Computed values

1. cubic copper [#225], S_Cu–S_Cu defect pair, supercell of 108 sites, pair distance 4.45 Å, ideal sites 4.37 Å apart, 2 shared host neighbours: r2SCAN (remark: this method missed its lab check on indium's pairs in Cu and Ag; the interaction reaches far, so further shells and periodic images may matter) binding energy (positive if they attract) -0.087 eV